| Compound | Symmetry | System | Functional | Computed Eg [eV] |
|---|---|---|---|---|
| NiO₆PtSr₂ | P3̄m1 | in the Ba₂NiPtO₆ lattice | HSE06 hybrid DFT | 2.54 |
| Al₃As₅Ga₄P₂ | Imm2 | external pressure of 3 GPa | DFT (PBEsol) | 1.21 |